{"formula": "Au6NiBi", "sg": "P4/mmm, No. 123", "xc": "DFT (r2SCAN)", "elastic constant C33 [GPa]": 129.1, "elastic constant C44 [GPa]": 4.72, "Poisson's ratio (Hill average)": 0.476, "longitudinal speed of sound in a polycrystal [km/s]": 2.843, "transverse speed of sound in a polycrystal [km/s]": 0.608, "elastic Debye temperature [K]": 78.66}
{"formula": "Ti3Fe4Ga", "sg": "P4/mmm, No. 123", "xc": "DFT (PBEsol)", "lowest optical phonon at the zone centre (negative if imaginary) [cm⁻¹]": 95.05, "reflectance at 589 nm [%]": 60.97, "refractive index at 193 nm": 1.036}
{"formula": "Lu2ZnNi2", "sg": "Immm", "case": "-4.5% uniaxial strain along [100]", "xc": "DFT (r2SCAN)", "lattice constant a [Å]": 3.943, "lattice constant b [Å]": 5.374, "lattice constant c [Å]": 8.012, "density [g/cm³]": 10.42, "mean distance to the nearest neighbour [Å]": 2.582, "shortest distance from Lu to its first shell of neighbours [Å]": 2.800}
{"formula": "Zr2C3", "sg": "Cmcm, No. 63", "xc": "DFT (LDA)", "calculated band gap [eV]": 0.00}
{"formula": "Co2BiAsS2", "sg": "P21", "xc": "PET-OMat-S (machine-learned potential)", "bulk modulus [GPa]": 119}
{"formula": "Sn7Ge4Si", "sg": "P3m1", "xc": "GFN1-xTB (tight binding)", "volume [Å³ per atom]": 29.2}
{"formula": "2H-tantalum(IV) sulfide", "sg": "P6_3/mmc, No. 194", "xc": "TM", "calculated band gap [eV]": 0.00}
{"formula": "monoclinic scandium oxyfluoride", "xc": "hybrid DFT (HSE06)", "calculated band gap [eV]": 6.33}